Calculated properties

PBEsol run on PdGaF6 in P-1 finished: density of electronic states g(E) within roughly 0.2 eV on either side of the Fermi level = 0.591 states/eV per atom, arithmetic mean of the Voigt and Reuss shear moduli = 28.81 GPa, E_Hill = 67.40 GPa, isotropic Poisson ratio (VRH) = 0.170, vL (polycrystal) = 3.856 km/s, polycrystalline shear wave velocity = 2.432 km/s